Calculated properties

Formula & Case & Functional & Remark & Result \\
\hline
single Mg interstitial in low-density amorphous SiO$_{2}$ & mean over cells' lowest sites & HSE06 on r2SCAN geometries & not checked against measurements; the glass is a bond-switching model & transition level above valence band (+2/0) 4.14 eV \\
slab of Si(111) whose top-layer atoms are each capped with one H & etch step (*Si)SiI3 → *SiI + SiI2(g) (SiI2 leaving), 1.15 nm² cell & transition-state theory on HSE06-D3(BJ)//r2SCAN+rVV10 with a CCSD(T) cluster correction & r2SCAN+rVV10 missed its lab check on barriers & log10 of the rate constant of crossing the barrier in s⁻¹ (25 °C) -14.5; log10 of the rate constant of crossing the barrier in s⁻¹ (250 °C) -2.7; log10 of the rate constant of crossing the barrier in s⁻¹ (600 °C) 3.6 \\